First-principles data

Formula	Case	Functional	Remark	Result
HCOOH(ads) → HCO(ads) + OH(ads) on Cp-precovered Mo(321) (2.4 (Cp) per nm²)	1.67 nm² cell	harmonic transition-state theory on optB88-vdW//rev-vdW-DF2	the same calculation in rev-vdW-DF2 missed its lab check on clean surfaces' barriers; the layer has a lower arrangement that the search missed	log10 of the forward rate constant in s⁻¹ (200 °C) 12.5; log10 of the forward rate constant in s⁻¹ (300 °C) 12.7; log10 of the forward rate constant in s⁻¹ (400 °C) 12.8
HCOOH(ads) → HCOO(ads) + H(ads) on MeCp-covered Ir(211) (1.6 MeCp/nm²)	1.82 nm² cell	harmonic transition-state theory on rev-vdW-DF2	this method missed its lab check on clean surfaces' barriers	log10 of the forward rate constant in s⁻¹ (200 °C) 12.6; log10 of the forward rate constant in s⁻¹ (300 °C) 12.7; log10 of the forward rate constant in s⁻¹ (400 °C) 12.8; log10 of the backward rate constant in s⁻¹ (300 °C, per site at unit coverages) 1.7
reaction RuO(cymene)* → RuO* + cymene* on Ru(10-11)	cymene: p-cymene	harmonic transition-state theory on r2SCAN+rVV10//rev-vdW-DF2	the same calculation in rev-vdW-DF2 missed its lab check on barriers; an adsorbate's ring lies on the surface, and has nearly left its metal; the barrier may be far too high, as the path may not begin at the reactant's lowest pose	log10 of the forward rate constant in s⁻¹ (200 °C) 4.1; log10 of the forward rate constant in s⁻¹ (300 °C) 5.7; log10 of the forward rate constant in s⁻¹ (400 °C) 6.8
reaction RuCp2* → Ru(cyclo[CCHCHCHCH])(Cp)* + H* on Al/Ru-terminated RuAl(110)	-	harmonic transition-state theory on r2SCAN+rVV10//rev-vdW-DF2	the same calculation in rev-vdW-DF2 missed its lab check on barriers; the slab's lower magnetic state isn't used	log10 of the forward rate constant in s⁻¹ (200 °C) 11.7; log10 of the forward rate constant in s⁻¹ (300 °C) 12.0; log10 of the forward rate constant in s⁻¹ (400 °C) 12.2; log10 of the reaction probability per collision from the gas (300 °C) 0.0